Computed values

At the r2SCAN+rVV10 level, the etch step (*Si)(*SiH)SiF2 + HF(g) + H2O(g) → (*Si)SiF3 + *SiH2 + H2O(g) (HF breaking the Si-Si chain bond, with H2O as the proton's relay; once the site has reacted with 1 HF) on H/Si(110) at a coverage of one H on every top-layer Si atom (in-plane cell area of 1.25 nm²) shows a lower limit of the transition-state imaginary vibrational frequency of 867 cm⁻¹.

At the r2SCAN+rVV10 level, the reaction O-AlMe2* + H2O + H2O → O-AlMe(OH)* + CH4 + H2O (co-reactant's ligand exchange; following O-H* + AlMe3 → O-AlMe2* + CH4; the grafted Al is bonded to one O and one OH of the surface) on α-cristobalite SiO2(101) with 4.9 single silanols per nm² (1.63 nm² cell) shows a lower limit of the transition-state imaginary frequency of 704 cm⁻¹.

At the r2SCAN+rVV10 level, the etch step Cl2(g) → Cl (on the site's neighbour Ge and the site's own Ge) + Cl (on the site's own Ge), with the surface's Ge-Ge parted (the first reaction of Cl2 near the Ge-Si back bond of (*Ge)(*Si)GeCl2; once the site has reacted with 1 Cl2) on dimerized Si0.5Ge0.5(100)-(2×1) with all dimer atoms singly capped by chlorine (at a site with one Ge that starts bonded to Cl at 2.18, Cl at 2.27, Si at 2.44 and Ge at 2.52 Å, 1.22 nm² cell) (remark: includes the strain of a crowded layer; one random arrangement of the alloy; so low a frequency is only rough) shows a lower limit of the transition-state imaginary vibrational frequency of 36 cm⁻¹.

At the r2SCAN+rVV10 level, the etch step (*N)3Si(NH2) + HCl(g) → (*N)3SiCl + NH3(g) (HCl replacing NH2) on amorphous Si3N4 with 4.3 NH2 and 4.3 NH per nm² (at the Si that starts bonded to N at 1.72, N at 1.75, N at 1.77 and N at 1.77 Å, whose 1.72 Å bond breaks, 1.16 nm² cell) (remark: one patch of a glass that a learned potential made; one site of one small amorphous model; the saddle covers only a later part of the step; the surface is metastable, as it has a lower form; so low a frequency is only rough) shows a lower limit of the transition-state imaginary vibrational frequency of 186 cm⁻¹.

At the r2SCAN+rVV10 level, the etch step (*Ge)3GeH + H2O(g) + H2O(g) → (*Ge)2GeH(OH) + *GeH + H2O(g) (H2O breaking the Ge-Ge back bond, with a second H2O as the proton's relay) on H/Ge(111) at a coverage of one H on every top-layer Ge atom (in-plane cell area of 1.25 nm²) shows a lower limit of the transition-state imaginary vibrational frequency of 1080 cm⁻¹.